formula & symmetry & case & functional & largest spin moment on one atom [μB] \\
\hline
monoclinic Na$_2$UO$_3$(010) & C2/m & 5.1 Å film & HISS & 1.173 \\
monoclinic Ca$_2$Cr$_3$O$_8$(110) & C2/m & 15.3 Å film & r²SCAN & 2.410 \\